r²SCAN+rVV10 predicts that the reaction Mo(CO)6 → Mo(CO)5* + CO on methylated a-SiO2 representing SiOCH, with surface densities of 2.8 nm⁻² for Si-CH3 and 1.4 nm⁻² for OH (1.45 nm² cell) (remark: one patch of a glass that a learned potential made; the slab may have a lower form) has a newly formed Mo-O bond length in the product of 2.44 Å.